Computed values

Calculations on Be1 Mn1 O4 Zn2 [I-42m] (-1.6% uniaxial strain along [110]) with PET-OMat-S (machine-learned potential) yield an energy relative to the unstrained cell of 1.091 meV/atom and a uniaxial stress, positive in tension of -1.976 GPa. Calculations on Na2SnGeCl6 [R3] (-1.5% uniaxial strain along [1-100], other dimensions held) with r2SCAN meta-GGA yield an energy relative to the unstrained cell of 0.300 meV/atom and a uniaxial stress, positive in tension of -0.221 GPa. Calculations on Hf1 Pt2 Se8 Sn1 [P2/m] (-2.4% uniaxial strain along [100]) with vdW-DF-cx yield an energy relative to the unstrained cell of 3.677 meV/atom and a uniaxial stress, positive in tension of -2.118 GPa. Calculations on Al1 Cu1 Mg2 Se4 [I-42m] (-3% biaxial strain in the (100) plane) with r2SCAN meta-GGA yield an energy relative to the unstrained cell of 8.906 meV/atom and a mean in-plane stress, positive in tension of -2.034 GPa.